Computed values

We ran r2SCAN+rVV10 on Ta(NtBu)(NEt2)3 adsorbed on Ru(0001), with a full layer of H in fcc hollows (coverage 0.63 per nm², intact) (remark: at best metastable, as a reacted form is lower in r2SCAN+rVV10) and found that its shortest non-bonded adsorbate H to surface Ru distance is 2.73 Å, its largest Δr(Ta–N) upon adsorption is -0.012 Å and its largest Δr(C–H) upon adsorption is 0.011 Å.